{"formula": "Ba2CaRh", "sg": "Immm", "xc": "r2SCAN+rVV10", "nearest neighbours (Ca–Rh) [Å]": 2.85, "nearest neighbours (Ba–Rh) [Å]": 3.00}